Relaxed structures from a DFT study of the aqueous cleavage of the Si-Si bond of Si(SiH3)3-SiH3 (a cluster model of silicon) by HF2⁻ with NH4⁺; 3 further explicit waters, its parts already together

They can include metastable forms and fragments. Learned potentials proposed many of the starting structures.

The reactants' complex (2 F, 23 H, 1 N, 3 O and 5 Si atoms, singlet), relaxed in B3LYP-D4 in a continuum of water:
34
pbc="F F F"
Si 1.26 -2.812 -0.651
Si 1.873 -0.903 0.566
Si 3.462 -1.528 2.174
Si 2.886 0.622 -0.902
Si 0.004 -0.033 1.684
F -4.111 1.482 0.338
F -3.423 -0.184 -1.094
N -1.084 0.559 -2.248
O -2.169 3.254 0.989
O -0.064 2.603 -0.639
O -2.631 -2.515 0.002
H 2.464 -3.439 -1.261
H 0.324 -2.441 -1.747
H 0.597 -3.815 0.222
H 2.893 -2.535 3.108
H 4.66 -2.118 1.519
H 3.898 -0.348 2.968
H 3.151 1.921 -0.231
H 2.051 0.858 -2.107
H 4.189 0.057 -1.348
H 0.352 1.235 2.377
H -0.435 -1.017 2.71
H -1.128 0.21 0.762
H -0.667 1.331 -1.669
H -1.998 0.26 -1.83
H -1.234 0.889 -3.206
H -0.442 -0.241 -2.272
H -3.796 0.707 -0.322
H -1.916 3.072 1.907
H -2.879 2.602 0.789
H 0.188 3.397 -1.133
H -0.811 2.884 -0.053
H -2.54 -2.367 0.955
H -2.925 -1.648 -0.359

The products' complex (2 F, 23 H, 1 N, 3 O and 5 Si atoms, singlet), relaxed in B3LYP-D4 in a continuum of water:
34
pbc="F F F"
Si -3.019 -1.268 -1.332
Si -1.168 -0.24 -0.318
Si -1.449 1.924 0.557
Si 0.722 -1.559 0.149
Si 0.252 -1.797 -4.036
F -1.868 -0.892 1.306
F -0.51 0.379 -1.882
N 1.6 0.941 3.337
O 2.296 2.071 0.86
O -0.806 -0.453 3.698
O 1.869 1.601 -1.808
H -2.965 -2.747 -1.151
H -3.142 -1.009 -2.794
H -4.287 -0.809 -0.696
H -0.899 2.998 -0.317
H -2.903 2.208 0.737
H -0.824 2.076 1.899
H 0.341 -3.001 0.129
H 1.85 -1.391 -0.807
H 1.256 -1.29 1.513
H -0.302 -2.457 -2.83
H -0.758 -0.898 -4.64
H 0.605 -2.848 -5.027
H 1.477 -1.04 -3.693
H 1.771 1.289 2.364
H 1.616 1.737 3.984
H 0.676 0.447 3.419
H 2.351 0.293 3.597
H 2.138 1.86 -0.094
H 3.237 2.296 0.913
H -1.443 0.081 4.197
H -1.237 -0.616 2.825
H 2.519 0.972 -2.158
H 1.003 1.142 -1.903
